DFT results

r2SCAN+rVV10 predicts that the band of the bend of CH bonded to two C and Ir (mixed with the rock of CH2 bonded to two C; the 7th highest in wavenumber of 8 such; one mode per cell) at the reacting site after the step O-H* + Ir(EtCp)(cod) → O-Ir(cod)* + EtCpH (cod = 1,5-cyclooctadiene) on low-cristobalite SiO2(101) (single-silanol coverage: 4.9 nm⁻²) (1.6 nm² supercell) (remark: the product may have lower forms) has a contrib. of named motion to band of 29 %.

LDA on r2SCAN+rVV10 geometries gives a short-circuited thin-film capacitor of (001)-oriented P4mm PbTiO3 contacted by the SrO planes of two SrRuO3(001) electrodes (N = 17 cation planes, TiO2-ended film, epitaxially strained cubic perovskite SrRuO3 electrodes, abrupt interfaces, one polar domain, 100% Nb on the outermost cation sites at the top interface, P down (away from the top interface)) (remark: not checked against measurements; sensitive to the k-mesh; carriers spilled into the film in r2SCAN+rVV10, so barriers and fields reflect a pinned band edge, not the interface) an out-of-plane electric field in the film (negative when opposite to the polarization) of -1.4 MV/cm.

RPBE ΔSCF on r2SCAN+rVV10 geometries gives a C atom (bonded to 2 H, N and C; one of 2 alike) of intact adsorbed HNEt2 on (2×2)-O_fcc/Ir(111) at θ_O = 0.25 (surface concentration Γ = 0.98 nm⁻²) (remark: not checked against measurements) a core-level C 1s binding-energy shift (relative to C bonded to 2 H, N and C in gaseous HNEt2, after adding the adsorbate-free surface's work function) of -0.60 eV.

r2SCAN+rVV10 gives a top Zr atom (originally bonded to 6 O) carrying 1 dmae (the surface has 1 H on its O atoms; dmae = 2-dimethylaminoethoxide) on bare monoclinic ZrO2(-111) (1.33 nm² cell) an atomic charge of Zr from Bader analysis of 2.67 e, a combined Bader charge of the ligands of -0.62 e, an outward displacement Δz of the zirconium atom of 0.03 Å, a shortest surface bond of the Zr atom of 2.06 Å and a no. of Zr-surface bonds left of 5.

RPBE//rev-vdW-DF2 gives the reaction CH3Cl* → CH3* + Cl* on Mo/Si-terminated tetragonal MoSi2(110) an E_a from the adsorbed reactant of 0.69 eV and a transition-state energy relative to the gas-phase reactant of 0.58 eV.

r2SCAN gives a complex of substitutional Si on the B site and substitutional C on the As site in c-boron arsenide (charge 0, C3v symmetry, local vibrational mode: the 8th highest of 9, 2-fold degenerate, in a phonon gap) (remark: its lab check passed, but had no case like this) a ¹²C→¹³C isotope shift of the harmonic frequency for the defect's C atom of -4.5 1/cm and an isotopic shift Δν in the harmonic approximation (³⁰Si relative to ²⁸Si at the Si atom of the defect) of -4.2 1/cm.

r2SCAN with semicore states predicts that the 24 In atoms in a-InGaZnO (In:Ga:Zn = 2:1:3) (pristine, quenched model 4) (remark: such values missed their lab check, which had only other elements; a learned potential made the glass) has a site-averaged absolute value of C_Q for ¹¹⁵In (all In sites) of 225 MHz, a mean absolute ¹¹⁵In quadrupolar coupling constant C_Q over the 11 sites coordinated by 5 O atoms of 239 MHz and a mean absolute ¹¹⁵In quadrupolar coupling constant C_Q over the 13 sites coordinated by 6 O atoms of 214 MHz.

LAK on r2SCAN geometries gives a Zn atom (bonded to 5 O at 1.99 to 2.22 Å) in amorphous indium zinc oxide with an atomic In:Zn ratio of 1:2 (pristine, quenched model 3) (remark: such values missed their lab check; a learned potential made the glass; the sign means little, as η is near 1) a C_Q(⁶⁷Zn) of -17.1 MHz.

harmonic transition-state theory on RPBE//rev-vdW-DF2 predicts that the reaction Mo(PhEt)2* → Mo(cyclo[C(CHCH3)CHCHCHCHCH])(PhEt)* + H* on Mo(321) precovered with 5.4 CO per nm² (1.67 nm² cell, PhEt: ethylbenzene) (remark: an adsorbate's ring lies on the surface, and has nearly left its metal; the barrier may be too low, as DFT didn't follow the whole path; may be too fast, as any rise to the separated fragments isn't counted) has a log₁₀ of the forward rate constant k_f (s⁻¹) at 200 °C of 0.1, a log₁₀ of the forward rate constant k_f (s⁻¹) at 300 °C of 2.2 and a log₁₀ of the forward rate constant k_f (s⁻¹) at 400 °C of 3.6.

r2SCAN gives a complex of substitutional vanadium on the Si site and substitutional P on the C site in 4H-silicon carbide (4H, q = +2, sites: C (4 Si at 1.89 Å) and Si (4 C at 1.88–1.89 Å)) a q_Bader(Si) for one atom 5.5 Å from the defect center of 2.71 e.

rev-vdW-DF2 predicts that the band of the N-H stretch of weakly hydrogen-bonded NH bonded to two Si (one mode per cell) at the reacting site after the step N-H* + Ru(EtCp)(dmpd) → N-Ru(EtCp)* + Hdmpd (dmpd = 2,4-dimethylpentadienyl) on (0001) surface of β-Si3N4 bearing 6.0 NH2 and 6.0 NH per square nanometer (1.5 nm² supercell) (remark: not checked against measurements; the product may have lower forms) has an out-of-plane IR intensity per cell of 8.1 km/mol.

r2SCAN+rVV10 gives Si on Se's site in rhombohedral Bi2Se3 (space group R-3m) (on the 6c site with 3 Bi neighbours at a mean 2.85 Å) a nearest-neighbor Si-Se distance (charge state +4) of 2.35 Å, a Si off-site displacement, q = +4 of 2.21 Å, a nearest-neighbor Si-Se distance (charge state 0) of 2.38 Å, a Si off-site displacement, q = 0 of 0.45 Å, a nearest-neighbor Si-Bi distance (charge state -2) of 2.77 Å and a Si off-site displacement, q = -2 of 0.38 Å.

ωB97M-V/SMD//B3LYP-D4 gives the aqueous cleavage of the Si-O bond of Si(NH2)3-OSiH3 (a cluster model of silicon oxynitride) by HO2⁻ (keeping its O-O bond) (3 further explicit waters, etchant at 1 mol/L, associative path) (remark: this method missed its lab check) an electronic energy of the reactant complex relative to the isolated reactants of -41.6 kJ/mol, a ΔE_el(separated reactants → TS1, Si–O formation + H transfer) of -13.5 kJ/mol, an electronic energy of formation of the first intermediate (adduct) from the isolated reactants of -62.1 kJ/mol, a relative electronic energy of TS2 (H transfer, separated reactants as zero) of -52.9 kJ/mol, a relative electronic energy of the second intermediate (adduct, separated reactants set to zero) of -80.9 kJ/mol and a ΔE‡_elec (separated reactants → TS3, Si–O bond formation) of -25.5 kJ/mol.

r2SCAN gives O_i in a-In-Ga-Zn-O (In:Ga:Zn = 1:4:1) (site stable as a peroxide at charge 0, O coordinated by Ga (1.94 Å) and In (2.22 Å), its partner O by Ga (1.93 Å) and Ga (2.27 Å), with E_F at the CBM and the chemical potential taken from ½O2) (remark: a learned potential made the glass; not checked against measurements, and a related check on crystals missed; one site in one model) an E_f (q = 0) of 1.00 eV and an E_f (q = -2) of -1.82 eV.

ωB97M-V/SMD//B3LYP-D4 with 12 explicit outer waters predicts that [As(C3H2O4)(OH)2]⁻ dissolved in water (trigonal pyramidal, singlet, ligand bound by 1 carboxyl O; ligand, in any protonation state: malonate) has a total IAO charge of the explicit outer hydration shell of -0.28 e.

r2SCAN+rVV10 gives (Ca, W):HfO2, antipolar orthorhombic Pbca, Ca/(all cations) = 3.12%, W/(all cations) = 3.12% (relaxed lattice parameters and positions (zero stress), one Hf30CaWO64 SQS, no configurational averaging) an O effective coordination number of 3.4 and an average bond length of O of 2.124 Å.

r2SCAN predicts that an O atom (bonded to 2 In and 2 Zn; 3.79 Å from the defect) at interstitial H (charge -1; as a hydroxyl; nearest metals Ga at 2.5 Å, Zn at 2.6 Å, Zn at 2.6 Å, Zn at 2.9 Å and Ga at 2.9 Å) in a-InGaZnO (In:Ga:Zn = 1:1:4) (remark: such values missed their lab check; a learned potential made the glass; it may ionize in a larger cell; metals trap two of the electrons, and in HSE06 such forms are almost never as stable as charge +1) has a ¹⁷O C_Q of -2.21 MHz and a quadrupolar asymmetry parameter η_Q of 0.19.

rev-vdW-DF2 predicts that the reaction AlH3(N(CH3)3)* → AlH3* + N(CH3)3* on Al-terminated RuAl(100) precovered with 13.0 F per nm² (1.07 nm² surface supercell) (remark: this method missed its lab check on clean surfaces' barriers; the layer rearranges into a higher form than its reference, and a lower one may exist; an adsorbed state may be short-lived; the surface itself rearranges; only an estimate, as no saddle converged) has an E_a from the adsorbed reactant of 1.48 eV.

optB88-vdW//rev-vdW-DF2 gives the reaction Al(C2H5)2(EtCp)* → Al(C2H5)2* + (EtCp)* on Al-terminated Ni2Al3(10-11) (remark: the same calculation in rev-vdW-DF2 missed its lab check) a transition-state energy relative to the gas-phase reactant of -2.19 eV.

RPBE//r2SCAN+rVV10 predicts that a neutral Se atom on Ge's site in clean Ge(001)-2×1 with −3.0% in-plane biaxial strain (surface cell area 1.20 nm²) (remark: r2SCAN+rVV10 missed its lab check; may include the trapping of the dopant's carrier) has a segregation energy from the ninth to the top atomic layer, negative if favourable of -2.71 eV, a layer-9-to-layer-2 segregation energy, negative values favour segregation of -1.53 eV, a segregation energy from layer 9 to layer 3 (between dimer rows), negative if favorable of -0.67 eV, an energy change on moving the atom from the ninth to the third layer, beneath a dimer row of -1.22 eV, an E_seg(9→4), inter-row site, negative = favourable of -0.43 eV and an E_seg(9→6), negative = favourable of -0.16 eV.

LDA on PBEsol geometries gives randomly distributed substitutional Zn on Si sites in orthorhombic titanium disilicide (space group Fddd, orthorhombic) (defect-to-lattice-site ratio 6.2:100, corresponding to 9% of the silicon positions) a DOS at E_F of 0.50 states/(eV atom).

transition-state theory on RPBE with PBEsol's prefactor gives a single Pt adatom at a type-A step edge (square microfacet) of Pd(111) (remark: the same calculation in r2SCAN+rVV10 missed its lab check on barriers; the adatom is metastable, as it's lower once it enters or rearranges the surface; the slab's magnetism may be an artefact) an interlayer mass-transport rate per path, hopping mechanism, downward, at 25 °C of 300 s⁻¹, an interlayer mass-transport rate per path, hopping mechanism, downward, at 100 °C of 28000 s⁻¹, an interlayer mass-transport rate per path, hopping mechanism, downward, at 250 °C of 4.7e+06 s⁻¹ and an interlayer mass-transport rate per path, hopping mechanism, downward, at 400 °C of 8.2e+07 s⁻¹.

HSE06 predicts that missing O atom near the interface of amorphous La2O3 with amorphous HfO2 (0.5 angstroms inside the HfO2 (amorphous) from interface 1) (remark: one site in one model; shallow levels aren't counted; a lower structure may be missing) has a most stable defect charge state with the Fermi energy at the amorphous La2O3 valence-band edge of 2 e and a defect charge state with the Fermi level at the conduction band edge of amorphous La2O3 of -2 e.

HSE06 on r2SCAN geometries gives a Ga atom (neighbours O at 1.81, 1.88 and 2.00 Å; nearest metal Ga at 2.81 Å; 3.19 Å from the defect) with the most spin in its sphere at an O vacancy holding one H (charge 0; as H on metal; the missing O was bonded to 3 Ga; nearest metals Ga at 2.1 Å, Ga at 2.3 Å, Ga at 2.5 Å, Ga at 3.2 Å and In at 3.4 Å) in amorphous indium gallium oxide with an atomic In:Ga ratio of 1:5 (remark: a learned potential made the glass; this form is never the stable one in HSE06) a site-projected s spin magnetisation (PAW sphere) of 0.142 electrons, a p component of the local spin magnetization in the PAW sphere of 0.115 electrons and a d spin density integrated over the atom's PAW sphere of 0.007 electrons.